DFT results

We ran r²SCAN+rVV10 on Sc2Te (Pnma, No. 62) and found that its magnetic moment is 0.00 μB/atom. We ran r²SCAN on Pm3Tm (P6_3/mmc, No. 194) (remark: 4f moments left out) and found that its magnetic moment is 0.00 μB/atom. When LiScVO4 (Imma, No. 74) is calculated with r²SCAN, the magnetic moment is 0.00 μB/atom. When Ag2CuPO4 (P1, No. 1) is calculated with HSE06, the magnetic moment is 0.00 μB/atom.